Calculations on the gas-phase ligand exchange Rh(acac)(cod) + Si2H6 → RhH(cod) + CH3C(O)CHC(CH3)OSiH2SiH3 (acac: acetylacetonate, cod: 1,5-cyclooctadiene) with r2SCAN-D4//ωB97X-D3(BJ) (remark: not checked against measurements; the saddle lies below the separated products) yield an enthalpy of the singlet transition state relative to the separated reactants at 298 K of 74.8 kJ/mol.

With LAK on r2SCAN geometries, we obtain for an O atom (bonded to 3 Ga; 2.67 Å from the defect) at an O vacancy holding two H (charge 0; as two H on metals; the missing O was bonded to 1 In and 2 Ga; nearest metals Ga at 1.6 Å, In at 2.2 Å, Ga at 2.5 Å, Zn at 2.9 Å and Ga at 3.6 Å) in low-density a-InGaZnO<sub>4</sub> (ρ = 5.53 g/cm³) (remark: such values missed their lab check; a learned potential made the glass) a ¹⁷O NMR quadrupolar coupling parameter C_Q of 4.78 MHz.